Crystal; Theory; Minimum adsorbate–surface C–Mo distance [Å]; Minimum adsorbate–surface O–Mo distance [Å]; C–H bond length in the adsorbate [Å]; d(C–C) in the adsorbate [Å]; C–O bond length in the adsorbate [Å]
CHCHO on the (110) surface of molybdenum; rev-vdW-DF2; 2.15; 2.12; 1.10; 1.39; 1.38